compound  symmetry  system  theory  remark  highest phonon wavenumber at q = 0 (without LO–TO splitting) [1/cm]
tetragonal TaNi6Sn  #123  +2% biaxial strain in the (110) plane, other dimensions held  PET-OMat-S (machine-learned potential)  without LO-TO splitting  227